Calculated properties

At the r2SCAN-D4//ωB97X-D3(BJ) level, the gas-phase ion-pair formation e⁻ + CrI2 → CrI⁺ + I⁻ + e⁻ (remark: not checked against measurements) shows a thermochemical reaction threshold ΔE(0 K) of 7.42 eV.
At the r2SCAN-D4//ωB97X-D3(BJ) level, the gas-phase electron–TeHI collision process yielding the TeI⁺ fragment ion, a neutral H atom and 2 free electrons (remark: not checked against measurements) shows a thermochemical reaction threshold ΔE(0 K) of 10.75 eV.
According to B2GP-PLYP-D3(BJ)//ωB97X-D3(BJ), the gas-phase dissociative ionization e⁻ + LaH(NHMe)2 → LaH(NHMe) + NHMe⁺ (rearranged) + 2 e⁻ (remark: not checked against measurements) has a thermochemical reaction threshold ΔE(0 K) of 9.72 eV.
At the ωB97M-V//ωB97X-D3(BJ) level, the gas-phase dissociative electron attachment e⁻ + Ru(C4H6)(CO)2 → Ru(CO)2⁻ + 1,3-C4H6 (ligand: butadiene) (remark: not checked against measurements) shows a thermochemical reaction threshold ΔE(0 K) of 1.51 eV.
According to r2SCAN-D4//ωB97X-D3(BJ), the gas-phase dissociative electron attachment e⁻ + n-C5H12 → nPr⁻ + C2H5 (parent molecule: pentane) (remark: not checked against measurements) has a thermochemical reaction threshold ΔE(0 K) of 3.51 eV.
At the ωB97M-V//ωB97X-D3(BJ) level, the gas-phase electron-impact dissociative ionization ZrF3(OH) + e⁻ → OH⁺ + ZrF3 + 2e⁻ (remark: not checked against measurements) shows a thermochemical reaction threshold ΔE(0 K) of 18.51 eV.
At the PBE0-D3(BJ)//ωB97X-D3(BJ) level, the gas-phase dissociative ionization e⁻ + TiCl2(NH3) → TiCl(NH3)⁺ + Cl + 2 e⁻ (remark: not checked against measurements) shows a thermochemical reaction threshold ΔE(0 K) of 10.99 eV.
According to ωB97M-V//ωB97X-D3(BJ), the gas-phase dissociative electron attachment e⁻ + P(vinyl)3 → P(vinyl)2⁻ + C2H3 (remark: not checked against measurements) has a thermochemical reaction threshold ΔE(0 K) of 1.84 eV.